Computed values

Pb(001)/B-terminated ReB2(0001) (rhenium diboride structure) interface by r2SCAN+rVV10 -> reversible work per unit area to separate the interface into two free surfaces 0.90 J/m², metal–substrate work of adhesion W_a (not exceeding 2σ_metal) 0.90 J/m², θ_c 21 °, interfacial separation 2.57 Å